Formula  Space group  Method  Result
Zn4Al4Mo3O16  P63mc  r2SCAN meta-GGA  D_calc 5.47 g/cm3; decomposition energy ΔEd (compound minus competing phases) 58 meV/atom; cohesive energy 5.46 eV per atom
Ir2BaSi2  #139  DFT (PBEsol)  D_calc 9.81 g/cm3; Fermi-level density of states 0.24 per eV per atom
BaMg2IrH8  P-3m1  r²SCAN+rVV10  D_calc 4.83 g/cm3; decomposition energy ΔEd (compound minus competing phases) 36 meV/atom; cohesive energy 3.15 eV per atom; Fermi-level density of states 0.13 per eV per atom